Formula  Space group  System  Method  Electronic density of states near the Fermi level (within about 0.2 eV) [states/eV per atom]  Spin polarization near the Fermi level [%]  Largest atomic spin magnetic moment [Bohr magnetons]
Mn2AlAs  P21  (100) surface, 14.1 Å film  r²SCAN  0.508  -25.51  3.414